Formula, Symmetry, Case, Theory, Remark, E_form [eV]
tetragonal Pt4RhTa5, P4/mmm, "neutral Pt antisite on the Rh site, 40-atom cell, μi = μi(pure element)", r2SCAN+D3(BJ)-ATM, -, -0.53
cubic AlTiSr2O6, Fm-3m, "neutral vacant Sr site, 40-atom cell, μi = μi(pure element)", MS1, doubtful: it includes the strain energy of another functional's geometry, 9.26
Ge5Si11, Cm, "neutral Ge vacancy (site 2 of 5), 32-atom cell, Ge-rich", DFT-PBEsol, -, 3.20
rhombohedral In4NAs2Sb, R3m, "neutral Sb antisite on the In site (next to 1 As and 3 N), 32-atom cell, μi = μi(pure element)", r2SCAN+SOC, doubtful: it includes the strain energy of another functional's geometry, 1.14
MgPb3S4, R-3m, "neutral Pb vacancy (site 1 of 2), 32-atom cell, from the pure elements", DFT-PBEsol, -, 2.25
monoclinic KH3Cu2P2O8F2, C2/m, "neutral vacant O site (site 2 of 3), 36-atom cell, μi = μi(pure element)", DFT-HSE06, -, 4.16
monoclinic Al3In4Sb7, Cm, "neutral vacant In site (site 1 of 4), 42-atom cell, μi = μi(pure element)", SCAN+rVV10, doubtful: it includes the strain energy of another functional's geometry, 2.43
monoclinic In6Pd6Sr, C2/m, "neutral Pd interstitial, 26-atom cell, μi = μi(pure element)", DFT-PBEsol, -, 0.86
rhombohedral Al2BiTiO6, R3, "neutral Li interstitial, 40-atom cell, μi = μi(pure element)", DFT-r2SCAN, "doubtful: the run may have ended in a false, metastable or unconverged electronic or spin state", 0.22
orthorhombic ordered HgS0.5Se0.25Te0.25, Pmm2, "neutral S interstitial, 32-atom cell, μi = μi(pure element)", DFT-PBEsol, -, 0.67
tetragonal Au2PtY, I-4m2, "neutral vacant Au site (site 2 of 2), 36-atom cell, μi = μi(pure element)", SOGGA, doubtful: it includes the strain energy of another functional's geometry, 1.62
trigonal InAgAu2Sb, P3m1, "neutral Ag antisite on the Sb site, 30-atom cell, μi = μi(pure element)", DFT-r2SCAN, -, 0.12